Computed values

compound & symmetry & case & functional & remark & result \\
\hline
K3Na2I5 & Immm & Te substituting for I (next to 4 K and 2 Na), 1 in 15 & HISS & - & calculated width of the largest electronic gap close to E_F 2.458 eV; calculated E_gap (HOMO-LUMO) 1.707 eV; cell spin magnetic moment 1 μB; maximum site-projected spin moment 0.656 μB \\
scrutinyite (lead dioxide) & - & substitutional magnesium impurity at the lead site, x_Mg = 25% & r²SCAN & - & unit-cell edge length a 4.668 Å; lattice parameter b 6.160 Å; c 5.519 Å; average nearest-neighbor distance at the 6-coordinate dopant site 2.088 Å; change in cell volume per atom -4.011 % \\
monoclinic BaSr₃La₂O₆ & C2 & - & PBEsol & - & density of states within about 0.4 eV of the Fermi energy 0.260 states/eV per atom; mixing energy relative to Ba₂LaO₃ and Sr₂LaO₃ in the Immm structure 5.531 meV/atom \\
cubic zinc nitride & - & substitutional germanium impurity at the nitrogen site (site 1 of 2), substitution level 1/16 & PBEsol & - & cell spin magnetic moment 0.933 μB; maximum site-projected spin moment 0.201 μB \\
NbFe₄B₂ & - & film, in (100) orientation,, ≈8-Å-thick layer with the outermost Fe substituted by Ru, indices in the ordered crystal's lattice basis & HSE06 & doubtful: the cells may be in different spin or electronic states, so their differences needn't come from the stated change & work function Φ 4.87 eV \\
orthorhombic CuSn₂ & Pnma & (100) facet, d_slab = 8.0 Å & HSEsol & - & density of states within about 0.2 eV of the Fermi energy 0.396 states/eV per atom \\
CaV2O5 & Pmmn & - & PBEsol & not the ground state & maximum site-projected spin moment 0.965 μB \\
tetragonal LaCu₂GeSi & I4mm & substitutional aluminum impurity at the silicon site, substitution level 1/5 & r²SCAN & - & substitutional energy 0.48 eV \\
WMoSSe3 & P21/m & neutral S-on-W antisite, 24-atom cell, from the pure elements & rVV10 & - & E_f 4.44 eV \\
monoclinic lanthanum cobalt manganite & P2₁/c & (010) facet, d_slab = 5.4 Å & HSE06 & - & net spin moment 0.60 μB/atom \\
monoclinic Sc₃Se₂S₂ & C2/m & (001) facet, d_slab = 19.1 Å & r²SCAN & - & surface energy σ 0.48 J m⁻² \\
monoclinic ZrAg₅ & C2/m & (100) facet, d_slab = 13.1 Å & HISS & - & calculated band gap 0.00 eV \\